## wurtzite Zn0.67Mg0.33O with Be on 4.17% of the cation sites, stress-free, one quasi-random Zn30Mg16Be2O48 cell
r2SCAN+rVV10 results
density: 4.732 g/cm³
effective polar phonon frequency (perpendicular to c): 450 cm-1
effective polar phonon frequency (along c): 417 cm-1

## TaC (Fm-3m), randomly distributed substitutional Cu on Ta sites, 24% of Ta sites, equivalent to 12.0 per 100 total lattice sites
PBEsol results
remark: not fully relaxed
density: 12.6 g/cm³
volume change from the perfect crystal with as many sites (uncertain by 0.5 points or more): -1.1 %

## monoclinic (P21/c) HfO2 with Si on 6.25% of the cation sites and Ti on 6.25% of the cation sites, stress-free, one quasi-random Hf28Si2Ti2O64 cell
r2SCAN+rVV10 results
remark: a more distorted form of the stress-free monoclinic phase is lower
density: 9.510 g/cm³
effective polar phonon frequency: 333 cm-1

## NiAl (Pm-3m), randomly placed Ti atoms on Al sites, 11.8 per 100 lattice sites, or 24% of the Al sites
PBEsol results
density: 6.23 g/cm³
volume change from the perfect crystal with as many sites (uncertain by 0.5 points or more): 3.4 %

## tetragonal (P42/nmc) Hf0.5Zr0.5O2 with C on 1.56% of the anion sites and compensating vacancies on 1.56% of the O sites, stress-free, one quasi-random Hf16Zr16CO62 cell
r2SCAN+rVV10 results
density: 8.276 g/cm³

## YAl (Cmcm), randomly distributed Y vacancies, 12% of Y sites, equivalent to 6.2 per 100 total lattice sites
PBEsol results
remark: even the perfect host changes shape in PBEsol, so it may not keep this structure; the lattice partly rebuilt itself on relaxing; a cell changed shape, which a film might not allow
density: 3.88 g/cm³
volume change from the perfect crystal with as many sites (uncertain by 0.5 points or more): -9.1 %

## monoclinic (P21/c) ZrO2 with La on 9.38% of the cation sites and V on 9.38% of the cation sites, stress-free, one quasi-random Zr26La3V3O64 cell
r2SCAN+rVV10 results
density: 5.729 g/cm³
effective polar phonon frequency: 301 cm-1

## Ir (Fm-3m), randomly distributed substitutional Sb on Ir sites, 12.0 for every 100 atomic sites of the perfect crystal
PBEsol results
density: 20.6 g/cm³
volume change from the perfect crystal with as many sites (uncertain by 0.5 points or more): 4.9 %

## RuAl (Pm-3m), randomly distributed substitutional Si on Al sites, 50% of Al sites, equivalent to 25.0 per 100 total lattice sites
PBEsol results
density: 8.42 g/cm³
volume change from the perfect crystal with as many sites (uncertain by 0.5 points or more): -3.9 %

## tetragonal Hf0.75Zr0.25O2:Si (P42/nmc, Si at 6.25% of cations), zero external stress, random alloy modelled by one Hf23Zr7Si2O64 SQS
r2SCAN+rVV10 results
remark: the tetragonal cell is distorted, and is tetragonal only on average
density: 9.155 g/cm³

## Sc,H-codoped polar orthorhombic Hf0.5Zr0.5O2 (Pca2₁) with Sc on 3.12% of cation sites and H on 1.56% of anion sites, zero external stress, random alloy modelled by one Zr16Hf15ScO63H SQS
r2SCAN+rVV10 results
density: 8.048 g/cm³
effective polar phonon frequency: 314 cm-1

## Nb (Im-3m), C atoms dispersed at random in the lattice interstices, 6.0 for every 100 atomic sites of the perfect crystal
PBEsol results
density: 8.52 g/cm³
volume change from the perfect crystal with as many sites (uncertain by 0.5 points or more): 3.0 %

## monoclinic (P21/c) Hf0.5Zr0.5O2 with Ge on 3.12% of the cation sites and Ce on 3.12% of the cation sites, stress-free, one quasi-random Hf15Zr15GeCeO64 cell
r2SCAN+rVV10 results
density: 7.859 g/cm³
effective polar phonon frequency: 341 cm-1

## Hf0.5Zr0.5O2:(Ga,P) in the polar Pca2₁ phase, on 3.12% and 3.12% of cation sites respectively, zero external stress, random alloy modelled by one Hf15Zr15GaPO64 SQS
r2SCAN+rVV10 results
density: 7.995 g/cm³
effective polar phonon frequency: 299 cm-1

## Al (Fm-3m), randomly distributed substitutional Mg on Al sites, 25.0 for every 100 atomic sites of the perfect crystal
PBEsol results
density: 2.49 g/cm³
volume change from the perfect crystal with as many sites (uncertain by 0.5 points or more): 8.4 %

## W (Im-3m), randomly placed Re atoms on W sites, 6.0 per 100 lattice sites
PBEsol results
density: 19.7 g/cm³
volume change from the perfect crystal with as many sites (uncertain by 0.5 points or more): -0.4 %